Simulation summary

β-Si3N4 (0001) slab with 6.0 surface NH2 and 6.0 surface NH per square nanometer, etch step (*N)2SiF2 + HF(g) + NH3(g) → (*N)SiF3 + *NH + NH3(g) (HF breaking the Si-N back bond, with NH3 as the proton's relay; once the site has reacted with 1 HF; the site also has a dative bond to *NH2), 1.50 nm² surface cell; ωB97M-V//r²SCAN+rVV10 (remark: not checked against measurements; a better way to the gas may need less); desorption energy of the gaseous product 0.37 eV
amorphous indium-zinc oxide (5:1 In:Zn), O atom (bonded to 3 In; 2.88 Å from the defect) at interstitial H (charge +1; as a hydroxyl; nearest metals Zn at 2.4 Å, In at 2.7 Å, In at 2.8 Å, In at 3.0 Å and In at 3.5 Å); DFT (r2SCAN) (remark: not checked against measurements; a learned potential made the glass; without the cell's charged background, about 0.2 eV higher per unit of positive charge; with the core hole its sign may differ); initial-state O 1s binding-energy shift (relative to its element's mean in the defect-free film) 0.06 eV; initial-state O 1s binding-energy shift (relative to the same atom without the defect) 0.09 eV
Si3H8* → SiH3SiHSiH3* + H* over Ni-terminated δ-Ni2Si(100) (axes b < a < c) in the presence of 5.7 Cl per nm², surface cell area 1.05 nm²; optB88-vdW//rev-vdW-DF2 (remark: not checked against measurements; an adsorbed state may be short-lived; it may split as it lands); reaction energy (each species adsorbed separately) -0.27 eV
TaBr5 adsorbed on Si-terminated TaSi2(10-12) precovered with 11.8 Si per nm², 1.53 nm² cell; optB88-vdW//rev-vdW-DF2 (remark: the same calculation in rev-vdW-DF2 missed its lab check on clean surfaces); adsorption energy (negative if bound) -1.51 eV
single Cd atom on free-standing monolayer 1H-MoSe2 with a V_MoSe6 vacancy complex (one Mo and its six Se neighbours missing), adatom binding site, substrate supercell of 74 atoms; r²SCAN+rVV10; highest filled level relative to the vacuum (on the atom's side) -5.40 eV; lowest empty level relative to the vacuum (on the atom's side) -5.22 eV
Ir(111), with a quarter layer of O in fcc hollows (2×2), O atom (in C3CoNO4; bonded to C; O-C 1.17 Å) of reacted Co(CO)3(NO) (split into C2CoNO3 (on Ir) and CO (on Ir and O)), coverage 0.98 per nm²; PBEsol ΔSCF on r²SCAN+rVV10 geometries (remark: not checked against measurements; other products may be lower); core-level O 1s binding-energy shift (relative to O bonded to C in gaseous Co(CO)3(NO), after adding the adsorbate-free surface's work function) -3.25 eV
(101) face of α-cristobalite (SiO2) bearing 4.9 single silanols (≡Si–OH) per square nanometre, reaction O-InMe(dmp)* + H2O → O-In(OH)(dmp)* + CH4 (co-reactant's ligand exchange; following O-H* + InMe2(dmp) → O-InMe(dmp)* + CH4; the grafted In is bonded to one O of the surface; dmp = 3-dimethylaminopropyl), 1.63 nm² supercell; HSE06-D3(BJ)//r²SCAN+rVV10; theoretical gap of the thin slab with its surface states (before the step) 5.44 eV; highest occupied level of the slab (before the step, relative to vacuum) -6.30 eV; lowest unoccupied level of the slab (before the step, relative to vacuum) -0.86 eV; theoretical gap of the thin slab with its surface states (at the transition state) 5.51 eV; theoretical gap of the thin slab with its surface states (after the step, with any gaseous product gone) 5.87 eV; highest occupied level of the slab (after the step, with any gaseous product gone, relative to vacuum) -6.68 eV
h-boron nitride (No. 194), silicon-vacancy pair (Si(B)–V(N)), at the measured lattice, charge +1, spin 1/2, about C2 symmetry, nucleus: B with 3 N at 1.44 to 1.47 Å, 2.45 Å from the atom with the most spin, mean of 2 alike; hybrid DFT (HSE06) (remark: in a test radical the isotropic part was over 25% off the all-electron value); principal ¹¹B hyperfine value (smallest in size) 4.96 MHz; principal ¹¹B hyperfine value (middle in size) 5.31 MHz; principal ¹¹B hyperfine value (largest in size) 8.02 MHz; core-polarization part of the isotropic ¹¹B hyperfine coupling -0.69 MHz